DFT results

hexagonal Ti2AlO (P6_3/mmc) by MACE-MPA-0 (machine-learned potential) → V/N 13 Å^3/atom
orthorhombic ordered ZrHf1.5Ti0.5O (Imm2) by DFT-PBEsol → V/N 16 Å^3/atom
tetragonal AlBAs2 (P-4m2), biaxially strained by -0.5% in the (001) plane by AM05 → V/N 18 Å^3/atom
cubic Zr6CuGa (Pm-3) by TM → formation energy from the elements -0.2 eV per atom
orthorhombic SrAg2SiS4 (I222) by optB88-vdW → calculated minimum direct energy gap 1.298 eV
tetragonal CaLi2InS4 (I-42m) by vdW-DF-cx (remark: doubtful: it relaxed to a cell whose proportions differ from the given one's by over 8%) → DOS within ~0.2 eV of EF 0.854 states/eV per atom
CuCNTe (R3m) by EV93 → direction-averaged hole mass mh (harmonic mean) 0.373 m0
tetragonal SrMg6In2 (P4/mmm) by SCAN → DOS within ~0.4 eV of EF 0.398 states/eV per atom
orthorhombic MoTaNbAl9 (Fmm2) by DFT-r2SCAN → formation energy from the elements -0.4 eV per atom
monoclinic BaHfAs2O8 (C2/m), fixed BaTiAs2O8 cell by HSE06+BSE → lowest direct exciton binding energy 1.040 eV, E_opt (first bright exciton) 5.143 eV, real part of the complex refractive index at 589 nm with excitonic effects 1.872
trigonal CsNaHgF6 (P312) by DFT-r2SCAN → lattice constant a 5.853 Å, lattice constant c 6.369 Å, theoretical density 4.134 g/cc, mean NN distance 2.204 Å
Y2ScZn3 (P4/mmm) by PET-OMAD-S (machine-learned potential) → wavenumber of the lowest-lying optical phonon at the Brillouin zone centre (negative if imaginary) 85.95 cm-1